Calculated properties

- Cs4MnAs2Cl12 (R-3m), uniaxially strained by +1.5% along [1-100], zero transverse strain: DFT-PBE highest spin magnetic moment among all atomic sites 4.663 μB
- Ag5BiMnO6 (P-31c): DFT-r2SCAN highest spin magnetic moment among all atomic sites 3.070 μB
- V2STe2 (P-6m2), spins ferromagnetic: DFT-HSE06 highest spin magnetic moment among all atomic sites 1.340 μB
- CrMnSnO6 (P4_2nm): PBE+U highest spin magnetic moment among all atomic sites 3.150 μB